Simulation summary

r²SCAN+rVV10 gives the (001) surface of ThSi (space group Cmcm) a surface energy γ of 1.38 J/m².
r2SCAN gives the (0001) surface of Pt2In3 (space group P-3m1) a surface energy γ of 0.94 J/m².
r2SCAN predicts that the (010) surface of MgCdAs4 (space group F222) has a surface energy γ of 0.64 J/m².
r²SCAN+rVV10 gives the (112) surface plane of thallium indium selenide TlInSe2 (space group #15) (remark: perhaps lowered by a distortion) a surface energy γ of 0.37 J/m².